compound; space group; functional; result; expt.
MnCo2Al4; I4/mmm; r²SCAN; "crystallographic density D_x 5.27 g/cc; decomposition energy (negative if stable) 27 meV atom⁻¹; cohesive energy (E_coh) 4.27 eV atom⁻¹; DOS at the Fermi level 0.28 per eV per atom"; -
HoMgNi; P-62m; PBEsol; "crystallographic density D_x 7.21 g/cc; decomposition energy (negative if stable) 45 meV atom⁻¹; DOS at the Fermi level 0.84 per eV per atom"; -
La2ZnO4; Pnma; r2SCAN+rVV10; "crystallographic density D_x 5.68 g/cc; decomposition energy (negative if stable) 56 meV atom⁻¹; cohesive energy (E_coh) 6.17 eV atom⁻¹"; -
La3Zn4Si4; Immm; r2SCAN+rVV10; "crystallographic density D_x 5.88 g/cc; decomposition energy (negative if stable) 5 meV atom⁻¹; cohesive energy (E_coh) 4.17 eV atom⁻¹; DOS at the Fermi level 0.34 per eV per atom"; -
CaMg31Ge16; I-43m; B3LYP; "crystallographic density D_x 3.04 g/cc; decomposition energy (negative if stable) 9 meV atom⁻¹"; -
InNb2O6; C2/m; r²SCAN; "crystallographic density D_x 5.41 g/cc; decomposition energy (negative if stable) 109 meV atom⁻¹; cohesive energy (E_coh) 6.10 eV atom⁻¹; DOS at the Fermi level 0.35 per eV per atom"; -
Bi2Al4O9; Pbam; r²SCAN; "crystallographic density D_x 6.22 g/cc; decomposition energy (negative if stable) -26 meV atom⁻¹; cohesive energy (E_coh) 5.62 eV atom⁻¹"; density 6.12 g/cm³
ZrTi2N3; Immm; r²SCAN; "crystallographic density D_x 6.08 g/cc; decomposition energy (negative if stable) 62 meV atom⁻¹; cohesive energy (E_coh) 6.78 eV atom⁻¹; DOS at the Fermi level 0.40 per eV per atom"; -
Li2NdZn4; I4/mmm; r2SCAN+rVV10; "crystallographic density D_x 5.83 g/cc; decomposition energy (negative if stable) 4 meV atom⁻¹; DOS at the Fermi level 0.43 per eV per atom"; -
WZ aluminum arsenide; -; r2SCAN+rVV10; "crystallographic density D_x 3.72 g/cc; decomposition energy (negative if stable) 6 meV atom⁻¹; cohesive energy (E_coh) 4.00 eV atom⁻¹"; "AlAs (F-43m): cohesive energy 178.9 kcal/mol; AlAs (zincblende, F-43m): density 3.76 g/cm³ (calculated from lattice parameter)"
CaYO(BO3); Pnma; r2SCAN+rVV10; "crystallographic density D_x 3.82 g/cc; decomposition energy (negative if stable) -2 meV atom⁻¹; cohesive energy (E_coh) 6.89 eV atom⁻¹"; -
NaPd6Sn4; P-6m2; r²SCAN; "crystallographic density D_x 8.98 g/cc; decomposition energy (negative if stable) 9 meV atom⁻¹; cohesive energy (E_coh) 4.01 eV atom⁻¹; DOS at the Fermi level 0.33 per eV per atom"; -
Hf2ZrO; Cc; r²SCAN; "crystallographic density D_x 11.06 g/cc; decomposition energy (negative if stable) 6 meV atom⁻¹; cohesive energy (E_coh) 6.79 eV atom⁻¹; DOS at the Fermi level 0.27 per eV per atom"; -
Ca2Co12Si7; P-6; r²SCAN; "crystallographic density D_x 6.27 g/cc; decomposition energy (negative if stable) 48 meV atom⁻¹; cohesive energy (E_coh) 4.81 eV atom⁻¹; DOS at the Fermi level 0.39 per eV per atom"; -
TmYPd; Pnma; r²SCAN; "crystallographic density D_x 8.18 g/cc; decomposition energy (negative if stable) -3 meV atom⁻¹; DOS at the Fermi level 1.00 per eV per atom"; -
HfTi4N5; I4/m; r²SCAN; "crystallographic density D_x 7.32 g/cc; decomposition energy (negative if stable) 24 meV atom⁻¹; cohesive energy (E_coh) 6.82 eV atom⁻¹; DOS at the Fermi level 0.43 per eV per atom"; -
Ho8PdCu8Pb7; Fmm2; r²SCAN; "crystallographic density D_x 10.81 g/cc; decomposition energy (negative if stable) 103 meV atom⁻¹; DOS at the Fermi level 0.41 per eV per atom"; -
Li3Sr2Sn5; Ibam; r²SCAN; "crystallographic density D_x 5.04 g/cc; decomposition energy (negative if stable) 30 meV atom⁻¹; cohesive energy (E_coh) 2.98 eV atom⁻¹; DOS at the Fermi level 0.16 per eV per atom"; -
Ag16Cd7Ge8TcTe8Se24; Cm; r²SCAN; "crystallographic density D_x 5.72 g/cc; decomposition energy (negative if stable) 62 meV atom⁻¹; cohesive energy (E_coh) 2.93 eV atom⁻¹"; -
Ba3Hg8Sn3; C2/m; r²SCAN; "crystallographic density D_x 9.67 g/cc; decomposition energy (negative if stable) 22 meV atom⁻¹; cohesive energy (E_coh) 1.86 eV atom⁻¹; DOS at the Fermi level 0.41 per eV per atom"; -
alpha-copper indium diselenide; -; r2SCAN+rVV10; "crystallographic density D_x 5.76 g/cc; decomposition energy (negative if stable) -33 meV atom⁻¹; cohesive energy (E_coh) 3.57 eV atom⁻¹"; density 5.77 g/cm³ (chalcopyrite), cohesive energy 3.239 eV per atom (mass spectrometry)
TlAsO2; Pbcm; r²SCAN; "crystallographic density D_x 6.84 g/cc; decomposition energy (negative if stable) 23 meV atom⁻¹; cohesive energy (E_coh) 3.76 eV atom⁻¹"; -
Si19Te8; R3c; r²SCAN; "crystallographic density D_x 4.40 g/cc; decomposition energy (negative if stable) 109 meV atom⁻¹; cohesive energy (E_coh) 3.91 eV atom⁻¹"; -
YPdSn; P-62m; r²SCAN; "crystallographic density D_x 7.99 g/cc; decomposition energy (negative if stable) 5 meV atom⁻¹; cohesive energy (E_coh) 4.80 eV atom⁻¹; DOS at the Fermi level 0.34 per eV per atom"; -